Compound	Theory	Remark	Static dielectric constant ε_0
Si0.45N0.55 glass (density 3.076 g/cm³)	r²SCAN	a learned potential made the glass	8.80
amorphous Al56Zr39Hf5 oxide	r²SCAN	a learned potential made the glass	14.3
La2O3-TiO2-ZrO2-SrO glass (30.9 mol% TiO2, 28.2 mol% ZrO2 and 6.7 mol% SrO, balance La2O3)	r²SCAN	a learned potential made the glass	23.8
Zr0.6Hf0.4O1.41N0.4 glass	r²SCAN	a learned potential made the glass	25.2
La2O3-SiO2 glass (40 mol% SiO2, balance La2O3)	r²SCAN	a learned potential made the glass	20.5
amorphous La88Ti12 oxide	r²SCAN	a learned potential made the glass	26.7
In2O3-HfO2-Al2O3 glass (37.4 mol% HfO2 and 8.9 mol% Al2O3, balance In2O3)	r²SCAN	a learned potential made the glass	16.5
amorphous La65Si18Nb17 oxide	r²SCAN	a learned potential made the glass	21.3
Al2O3-doped TiO2 glass (8.1 mol% Al2O3)	r²SCAN	a learned potential made the glass	26.7
Te68Ge16Se16 glass	r²SCAN	a learned potential made the glass	25.1
amorphous In43Ga31Zn26 oxide	r²SCAN	a learned potential made the glass	14.6
ZrO2-Nb2O5-BaO glass (20.5 mol% Nb2O5 and 8.4 mol% BaO, balance ZrO2)	r²SCAN	a learned potential made the glass	21.5
ZnO-SiO2-P2O5 glass (40.2 mol% SiO2 and 14.9 mol% P2O5, balance ZnO)	r²SCAN	a learned potential made the glass	6.35
amorphous Ta78Zr12Hf10 oxide	r²SCAN	a learned potential made the glass	19.1
Se48As30Te16Sn6 glass	r²SCAN	a learned potential made the glass	14.5
B0.7Al0.3O1.5 glass	r²SCAN	a learned potential made the glass	4.63
Si0.7Al0.3O0.83N0.68 glass	r²SCAN	a learned potential made the glass	7.21
Si0.83Zr0.17O1.17N0.55 glass	r²SCAN	a learned potential made the glass	7.05
TiO2-Nb2O5-SiO2 glass (32.7 mol% SiO2 and 17 mol% Nb2O5, balance TiO2)	r²SCAN	a learned potential made the glass	17.0
Al2O3-doped Ta2O5 glass (22 mol% Al2O3)	r²SCAN	a learned potential made the glass	15.9
amorphous Sn33Zn29Hf19In19 oxide	r²SCAN	a learned potential made the glass	17.6
amorphous Sb34Ge16Se50	r²SCAN	a learned potential made the glass	23.7
Y2O3-doped SiO2 glass (17.6 mol% Y2O3)	r²SCAN	a learned potential made the glass	7.62
amorphous Hf79Sr12Al9 oxide	r²SCAN	a learned potential made the glass	17.5
ZnO-Ga2O3-Al2O3-SnO2 glass (21.9 mol% Ga2O3, 15.1 mol% Al2O3 and 15.1 mol% SnO2, balance ZnO)	r²SCAN	a learned potential made the glass	12.4
amorphous Nb39La35Al26 oxide	r²SCAN	a learned potential made the glass	19.9
In2O3-HfO2 glass (46.2 mol% HfO2, balance In2O3)	r²SCAN	a learned potential made the glass	17.5
Si0.91Sr0.09O0.47N0.96 glass	r²SCAN	a learned potential made the glass	8.47
Si0.57Al0.24La0.19O1.63N0.1 glass	r²SCAN	a learned potential made the glass	8.10
amorphous Si56B44 oxynitride with 42% N	r²SCAN	a learned potential made the glass	5.10
Se89S6Ge5 glass	r²SCAN	a learned potential made the glass	8.34
Zr0.58Ti0.42O2 glass	r²SCAN	a learned potential made the glass	31.6